r²SCAN+rVV10 gives Rb3ZrTe3 in No. 12 a tellurium 5p occupation number per atom of 4.9 and a centre of gravity of the occupied Te 5p states with respect to the top of the valence band of -2.62 eV. DFT (r2SCAN) predicts that Sr3PdGa10O20 in No. 12 has a palladium 4d occupation number per atom of 7.9, a centre of gravity of the occupied Pd 4d states with respect to the top of the valence band of -3.40 eV, a gallium 4s occupation number per atom of 0.5, a centre of gravity of the occupied Ga 4s states with respect to the top of the valence band of -5.80 eV, a gallium 4p occupation number per atom of 0.8 and a centre of gravity of the occupied Ga 4p states with respect to the top of the valence band of -3.55 eV. r²SCAN+rVV10 predicts that BaAuSb in No. 194 has an antimony 5p occupation number per atom of 4.4 and a barycentre of the filled part of the Sb 5p band referenced to the Fermi energy of -2.78 eV. DFT (r2SCAN) predicts that Pd8In2Se in No. 71 has a palladium 4d occupation number per atom of 9.3, a barycentre of the filled part of the Pd 4d band referenced to the Fermi energy of -2.71 eV, an indium 5s occupation number per atom of 1.1, a barycentre of the filled part of the In 5s band referenced to the Fermi energy of -6.24 eV, an indium 5p occupation number per atom of 2.0 and a barycentre of the filled part of the In 5p band referenced to the Fermi energy of -3.56 eV.